Q: What does r2SCAN + one-dimensional multiphonon theory with HSE06 coupling give for the Zn_Ga–Vac_As complex in ZB gallium arsenide (spin magnetic moments of 0 and 1 μB in charge states 0 and -1, respectively, metastable in charge state 0) (remark: one charge is never the lowest (negative U); such values missed their lab check badly, and real capture can be far faster)?
A: The direct multiphonon electron capture cross-section at 300 K, charge state 0 is 2.4e-16 cm².

Task: estimate the r2SCAN with semicore states result for a Zn atom (bonded to 4 O at 1.94 to 2.05 Å) (the higher in coupling of 2 such) in amorphous Ga-Zn oxide (Ga:Zn = 1:5) (defect-free, quenched sample 6) (remark: such values missed their lab check; a learned potential made the glass; the sign means little, as η is near 1).
Answer: ⁶⁷Zn NQCC (C_Q) 22.3 MHz

Q: What does HSE06 give for N on O's site next to Sn on Ga's site in InGaZnO4 in P2/m (with its cations ordered, on the O site with 2 Ga + 2 Zn neighbours at a mean 2.03 Å, net spin 1 μB at charge +3 and 0 μB at charge +2) (remark: one charge is never the lowest (negative U); the pair isn't bound at some charges; such values missed their lab check)?
A: The PL band width W(0 K) for electron capture by the +3 state is 0.54 eV.

Q: What does RPBE//rev-vdW-DF2 give for the elementary step CHCCCHCHO* + * → CHCCCHCO* + H* on Rh(100) (remark: not checked against measurements)?
A: The energy of reaction with all species adsorbed separately is -0.27 eV.

Q: What does HISS give for S on O's site next to a vacancy of O in β-Ga2O3 in C2/m (on the O site with 3 Ga neighbours at a mean 1.91 Å and the O site with 4 Ga neighbours at a mean 2.01 Å, net spin 1 μB at charge +3 and 0 μB at charge +2) (remark: one charge is never the lowest (negative U); the same atoms are lower as another defect; the pair isn't bound at some charges; such values missed their lab check)?
A: The PL band width W(0 K) for electron capture by the +3 state is 0.62 eV.

Task: estimate the PBEsol result for the [001]-oriented step edge on the (110) face of cubic iridium in Fm3̄m (unreconstructed monolayer-high step modeled by a (210) vicinal slab with 4.1 Å terraces, at the Ir site having 11 neighbors within a radius of 3.25 Å).
Answer: displacement u⊥ from the bulk lattice site (normal to the vicinal plane, positive outwards) 0.04 Å, average change from bulk in the lengths of bonds to neighboring atoms -0.5 % and centroid of the occupied d-projected DOS with respect to EF -3.65 eV

Task: estimate the HSE06 ΔSCF on r2SCAN+rVV10 geometries result for an O atom (in C3H6O2; bonded to C, and to Si of the surface) of reacted EtCOOH (turned into C4H9O2 (with CH3 from the slab, on Si)) on amorphous SiO₂ surface with OSiMe3 and OH densities of 2.1 and 2.1 nm⁻², respectively (adsorbed at an areal density of 0.69/nm²) (remark: not checked against measurements; one small patch, and a learned potential made the glass; the surface is metastable, as it has a lower form; other products may be lower).
Answer: EB(O 1s) minus EB of O bonded to C in gaseous EtCOOH -1.53 eV

Q: What does rev-vdW-DF2//r2SCAN+rVV10 give for AsH₃* on bixbyite In₂O₃(111) fluorinated with 3.4 bridging F per nm² (non-dissociative adsorption, θ = 0.56 nm⁻²) (remark: not checked against measurements)?
A: The E_ads (negative for stable adsorption) is -0.59 eV.

Task: estimate the DD-PBE0 on HSE06 geometries result for the Sb_Si–Se_Si complex in silicon-I (charge 0, spin 1/2, about C3v symmetry, nucleus: Si with 4 Si at 2.35 to 2.36 Å, 3.86 Å from the atom with the most spin, mean of 3 alike) (remark: probably depends on the cell's size).
Answer: net unpaired spin inside the atomic Voronoi polyhedron 0.010 electrons

Q: What does HSE06 on r2SCAN geometries give for a Zn atom (bonded to 4 O; 2.64 Å from the defect) at interstitial H (charge +1; as a hydroxyl; nearest metals Zn at 2.4 Å, Zn at 2.5 Å, Zn at 2.5 Å, In at 2.6 Å and Zn at 2.6 Å) in amorphous In-Zn oxide (In:Zn = 1:2) (remark: such values missed their lab check; a learned potential made the glass)?
A: The ⁶⁷Zn NQCC (C_Q) is 24.7 MHz.

Q: What does RPBE//rev-vdW-DF2 give for Al(C2H5)(hfac) adsorbed on Al/Cu-terminated η2-CuAl(001) (axes b < c < a) (hfac: hexafluoroacetylacetonate) (remark: the same calculation in rev-vdW-DF2 missed its lab check)?
A: The ΔEf (vs. Al(s), CH₄(g), H₂O(g), HF(g), H₂(g)) is 10.27 eV.

Task: estimate the r2SCAN+rVV10 result for the reaction H2O(g) → OH* + H* (dissociative adsorption; OH goes to the In atom and H to the P atom) at two bonded surface atoms (bare In and bare P) on clean (111)A surface of InP with 2×2 reconstruction (lateral cell area of 1.80 nm²).
Answer: ΔZPE‡ (transition state minus adsorbed state) -0.16 eV, ΔZPE of the transition state relative to the separated reactants -0.08 eV, zero-point vibrational energy (ZPVE) correction to the adsorption energy of the reactant before it reacts 0.08 eV and ZPE correction to the reaction energy, separated reactants → product -0.02 eV

Q: What does rev-vdW-DF2 give for an adlayer of atomic O on Al-terminated NiAl(100) (1.0 nm² cell) (remark: not checked against measurements)?
A: The average formation energy per adsorbate with respect to O₂ gas, 1.0 adsorbates/nm² is -4.24 eV.

Task: estimate the DD-PBE0 on HSE06 geometries result for Pd_Zn in zincite (zinc oxide) (charge +1, spin 3/2, about C3v symmetry, nucleus: Zn with 4 O at 1.95 to 2.02 Å, 3.24 Å from the atom with the most spin, mean of 3 alike).
Answer: eQV_zz/h (⁶⁷Zn) 12.8 MHz and net unpaired spin inside the atomic Voronoi polyhedron 0.003 electrons

Task: estimate the HSE06-D3(BJ)//r2SCAN+rVV10 result for the reaction SbCl3(g) → SbCl2* + Cl* (dissociative adsorption) at two bonded surface atoms (bare Ge and bare Ge) on hydrogen-passivated germanium (110) surface outside the reaction site (lateral cell area of 1.36 nm²) (remark: not checked against measurements).
Answer: reactant adsorption energy (negative if bound) -0.77 eV and overall reaction energy, from the separated reactants to the product -2.31 eV

Q: What does r2SCAN on HSE06 geometries give for Fe on Ge's site in rutile GeO2 in P42/mnm (charge +1, spin 3/2, about D2h symmetry, nucleus: O with 1 Fe at 1.84 Å and 2 Ge at 1.90 to 1.97 Å, 1.84 Å from the atom with the most spin, mean of 4 alike)?
A: The oxygen-17 quadrupole coupling constant (QCC) is 7.13 MHz and the net unpaired spin inside the atomic Voronoi polyhedron is 0.086 electrons.

Task: estimate the transition-state theory on r2SCAN+rVV10 result for the reaction Se (adatom) + Si (top layer) → Se (top layer) + Si (adatom) (an adatom's exchange into the top layer) on clean Si₀.₅Ge₀.₅(001)-(2×1) surface, pseudomorphically strained to Si (−2.0% strain) (lateral cell area of 2.36 nm²) (remark: not checked against measurements; one random arrangement of the alloy).
Answer: lg(k/s⁻¹) at 400 °C 0.0, lg(k/s⁻¹) at 600 °C 3.0, lg(k/s⁻¹) at 800 °C 4.9 and lg(k/s⁻¹) at 1000 °C 6.2

Task: estimate the r2SCAN with semicore states result for an O atom (bonded to 4 Zn at 1.92 to 1.99 Å) in amorphous InZnO_x (In/Zn = 2/1) (defect-free quenched configuration #3) (remark: such values missed their lab check; a learned potential made the glass; the sign means little, as η is near 1).
Answer: electric quadrupole coupling constant C_Q of the O-17 nucleus -1.06 MHz

Q: What does DD-RSH-CAM give for Coᵢ in HZO in P1̄ (ordered phase of the alloy) (remark: a lower state may be missing; this method missed its lab check)?
A: The minimum stable charge state is -1 e.

Q: What does HSE06 give for the Si_C–Fᵢ complex in 4H-silicon carbide (4H polytype, charge 0, spin 1/2, on the hexagonal site of C, about Cs symmetry, nucleus: Si with 4 C at 1.88 to 1.89 Å, 4.84 Å from the atom with the most spin) (remark: this charge is never the stable one)?
A: The net unpaired spin inside the atomic Voronoi polyhedron is 0.017 electrons, the Ns↑ − Ns↓ in the atom's PAW sphere is 0.002 electrons, the l = 1 component of the spin population in the atom's PAW sphere is 0.007 electrons and the Nd↑ − Nd↓ in the atom's PAW sphere is 0.004 electrons.

Q: What does r²SCAN give for Ti-doped polar orthorhombic HfO₂ (Pca2₁) with Ti on 6.25% of cation sites (on a (001) polar-phase template at +2% epitaxial strain, in its own energetically favored orientation, one Hf₃₀Ti₂O₆₄ quasirandom configuration) (remark: not checked against measurements)?
A: The minimum pseudocubic lattice parameter is 4.969 Å, the bpc (apc ≤ bpc ≤ cpc) is 5.111 Å and the longest edge of the pseudocubic cell is 5.347 Å.

Q: What does transition-state theory on RPBE with PBEsol's prefactor give for a lone Ni adatom at a square-microfaceted A step on Ti(0001) (remark: the same calculation in r2SCAN+rVV10 missed its lab check on barriers)?
A: The on-terrace surface-diffusion hopping rate per path at 25 °C is 3e+09 s⁻¹, the on-terrace surface-diffusion hopping rate per path at 100 °C is 1.2e+10 s⁻¹, the on-terrace surface-diffusion hopping rate per path at 250 °C is 5.7e+10 s⁻¹ and the on-terrace surface-diffusion hopping rate per path at 400 °C is 1.4e+11 s⁻¹.

Q: What does HSE06 give for the Ga_Al–Vac_Al complex in 2H-aluminum nitride (N↑ − N↓ equivalent to 2 μB at q = +1 and 3 μB at q = 0) (remark: may be a broken-symmetry spin state)?
A: The (+1/0) CTL above the VBM is 1.01 eV and the (+1/0) CTL below the CBM is 4.59 eV.

Q: What does r²SCAN give for the (211) face of cubic scandium nitride in Fm3̄m (15.6 Å slab model cleaved across an interlayer gap of 0.92 Å, relaxed with (1×1) periodicity, each face ending in Sc and N atoms) (remark: may depend on the slab's thickness; on a k-mesh that may miss the band edges)?
A: The theoretical slab band gap including surface states is 0.06 eV.

Task: estimate the r2SCAN+rVV10 result for the reaction NH3(g) → NH2* + H* (dissociative adsorption; NH2 goes to the B atom and H to the N atom) at two bonded surface atoms (bare B and bare N) on clean GaN(101̄0) surface (lateral cell area of 1.32 nm²).
Answer: Bader atomic charge Q(B) of the reacting atom in the transition-state structure 2.24 e and Bader atomic charge Q(H) of the reacting atom in the transition-state structure 0.50 e

Task: estimate the DD-r2SCAN result for the Ga_Al–Hᵢ complex in α-alumina in R3̄c (spin magnetic moments of 0 and 1 μB in charge states +1 and 0, respectively, metastable in charge state 0) (remark: one charge is never the lowest (negative U); from an extrapolated curve; such barriers missed their lab check, and real ones can be far lower).
Answer: classical thermal barrier for electron capture from the 1D configuration-coordinate model, starting charge state +1 0.00 eV and Marcus electron-capture barrier, q = +1 0.00 eV

Q: What does r²SCAN give for an O atom (bonded to 3 In and 1 Ga; 3.55 Å from the defect) at interstitial H (charge +1; as a hydroxyl; nearest metals Ga at 2.3 Å, Ga at 2.5 Å, Ga at 2.7 Å, In at 2.9 Å and In at 3.1 Å) in amorphous InGaO_x (In/Ga = 1/5) (remark: such values missed their lab check; a learned potential made the glass)?
A: The electric quadrupole coupling constant C_Q of the O-17 nucleus is 2.52 MHz and the electric-field-gradient (EFG) asymmetry η is 0.60.

Q: What does PBEsol on HSE06 geometries give for N on P's site next to O on P's site in zinc-blende GaP in F-43m (charge 0, spin 1/2, about Cs symmetry, nucleus: P with 4 Ga at 2.36 Å, 6.02 Å from the atom with the most spin, mean of 2 alike)?
A: The net unpaired spin inside the atomic Voronoi polyhedron is 0.016 electrons.

Q: What does binary-encounter-Bethe (BEB) theory on G0W0 levels//ωB97X-D3(BJ) give for gaseous Te(OH) (name: hydroxotellurium) (remark: this method missed its lab check)?
A: The maximum total electron ionization cross section σ_max is 7.40 Å².

Task: estimate the PBEsol result for BaF2 in Fm-3m (fluorite-type structure, in shear on (001) along [100], other stresses relaxed) (remark: past the first instability in r2SCAN).
Answer: true shear stress at a shear strain of 31.5% 7.28 GPa, true shear stress at a shear strain of 35% 7.64 GPa, true shear stress at a shear strain of 38.5% 7.79 GPa, true shear stress at a shear strain of 42% 7.79 GPa and true shear stress at a shear strain of 45.5% 7.59 GPa

Q: What does LAK on r2SCAN geometries give for an O atom (bonded to 2 In and 1 Zn; 2.66 Å from the defect) at interstitial H (charge -1; as H on metal; nearest metals Ga at 1.6 Å, Ga at 1.9 Å, Zn at 3.1 Å, In at 3.1 Å and Ga at 3.4 Å) in amorphous In-Ga-Zn oxide (In:Ga:Zn = 2:1:2) (remark: such values missed their lab check; a learned potential made the glass; usually not the lowest form at this charge; includes a lasting rearrangement of the glass)?
A: The electric quadrupole coupling constant C_Q of the O-17 nucleus is 2.40 MHz.

Task: estimate the r2SCAN ΔSCF on r2SCAN+rVV10 geometries result for a Cl atom (bonded to Al, and to W of the surface; one of 2 alike) of intact adsorbed AlCl3 on bare W(110) (coverage 0.88 per nm²) (remark: not checked against measurements; at best metastable, as a reacted form is lower).
Answer: BE(Cl 2p3/2) + Φ(adsorbate-free surface) − BE(Cl 2p3/2, Cl bonded to Al in AlCl₃ gas) -2.53 eV, Cl 2p3/2 BE shift, initial-state part (adsorbate-free surface WF added, reference: Cl bonded to Al in gas-phase AlCl₃) 0.51 eV and electronic relaxation part of the work-function-corrected chlorine 2p3/2 XPS shift vs. Cl attached to Al in AlCl₃ vapour (Φ of the adsorbate-free surface added) -3.04 eV